1. Ca3Cu2Mn2Sb4 [P-3m1, trigonal], neutral Ca vacancy (V_Ca) (9-fold site), 33-atom host supercell: DFT (PBEsol) DOS near E_F (about ±0.4 eV) 0.274 states/eV per atom, spin polarization around the Fermi energy -7.35 %, M_tot per cell 0.304 μB, maximum site-projected spin moment 3.768 μB
2. Nb4W3 [Cm, monoclinic], (010)-oriented surface, 8.0 Å thick: HSE06 hybrid DFT calculated E_g 0.0 eV
3. Rh8Sn [I4/mmm, tetragonal], (110)-oriented surface, 11.5 Å thick: HSE06 hybrid DFT (remark: doubtful: it includes the strain energy of another functional's geometry) surface energy per unit area 2.4 J/m²
4. ZrNbNiP [P2_1/m, monoclinic]: PET-OMat-S (machine-learned potential) E_form -0.9 eV per atom
5. NiCu5 [Amm2]: DFT-LDA DOS near E_F (about ±0.2 eV) 0.446 states/eV per atom
6. Hf3Zr2S9Te, N-for-S substitution (N_S) (site 3 of 9) in a sheet, 1 of 18 replaced: DFT (PBEsol) lattice parameter along the a axis 3.588 Å, b 15.81 Å, vertical distance between the top and bottom atoms 3.586 Å, ⟨d⟩ from the doped site to its 3 NNs 2.035 Å, relative change in area per atom -0.955 %
7. Ba2CuAg3O4 [C2/m]: SevenNet-0 (machine-learned potential) E_form -1.2 eV per atom
8. Ba6PdAg5 [Cmmm, orthorhombic], (010)-oriented surface, 16.7 Å thick: r2SCAN+D3(BJ)-ATM DOS near E_F (about ±0.2 eV) 0.900 states/eV per atom
9. GaAlBP3 [Cm, monoclinic], neutral Li interstitial (Li_i), 36-atom supercell, elemental reference states: r2SCAN+D4 ΔE_f 0.9 eV
10. Ba2Al7Ge [P-4m2, tetragonal]: r2SCAN meta-GGA lattice parameter along the a axis 4.620 Å, cell length c 11.06 Å
11. MoGeSi [P4/mmm, tetragonal], (110)-oriented surface, 4.6 Å thick: DFT-LDA (remark: doubtful: it includes the strain energy of another functional's geometry) surface energy per unit area 2.2 J/m²
12. La3Sc2Ge3 [P6_3/mcm, hexagonal]: rev-vdW-DF2 DOS near E_F (about ±0.4 eV) 1.028 states/eV per atom
13. V2Co [I4/mcm, tetragonal]: PET-OMat-S (machine-learned potential) cell volume per atom 13 Å3/atom
14. Pd2ZrSi2 [I4/mmm, tetragonal]: HISS calculated E_g 0.0 eV
15. LaYPS [R3m, rhombohedral]: DFT (PBEsol) minimum optical phonon frequency ω_min at the Γ point (imaginary modes negative) 124.5 cm-1
16. LiAgHgBr4 [I-4, tetragonal]: PBEsol0 calculated E_g 3.6 eV